Simulation summary

formula; system; method; remark; result
single-layer In2Se3 (α-In2Se3 prototype); at -2% biaxial strain, in a form with sixfold metals and the middle anion moved towards a lower metal, on the polar form's lattice; r2SCAN+rVV10; not checked against measurements; total energy referenced to the polar state -38.76 meV per 5-atom cell
gas-phase reaction [GaCl2Br]2 → 2 GaCl2Br; -; a collision-limit estimate on ωB97M-V//PBE0-D3(BJ); not checked against measurements; "common logarithm of an upper bound on the high-pressure-limit rate constant in s⁻¹ at 200 °C 8.9; common logarithm of an upper bound on the high-pressure-limit rate constant in s⁻¹ at 300 °C 10.7; common logarithm of an upper bound on the high-pressure-limit rate constant in s⁻¹ at 400 °C 12.0"
InP; iridium-for-indium substitution, total magnetization (μB): 2 for q = 0, 3 for q = -1; r2SCAN; "the spin is unsure; this method missed its lab check"; "(0/−1) defect level above the top of the valence band 0.86 eV; (0/−1) defect level below the bottom of the conduction band 0.17 eV"
InBr2⁺ + Cl + 2e⁻ channel in electron ionization of gaseous InClBr2; -; B2GP-PLYP-D3(BJ)//ωB97X-D3(BJ); not checked against measurements; thermochemical threshold at 0 K 11.36 eV